Calculated properties

compound; system; theory; remark; activation energy of the vacancy hop relative to Ta's own (barrier difference less binding) [eV]
Cu substituting for Ta in amorphous TaB2; averaged over sites; RPBE on r2SCAN geometries; "not checked against measurements; a learned potential made the glass; some hops end in hardly any well; some hops differ from the host atom's; only 2 sites gave a value; sites were chosen for an easy hop of the host's atom"; -1.91